Simulation summary

crystal & symmetry & case & functional & magnetic moment [μ_B/atom] \\
\hline
Ba2CaRuSe6 & I4/m & +2.4% biaxial strain in the (001) plane & SOGGA & 0.11 \\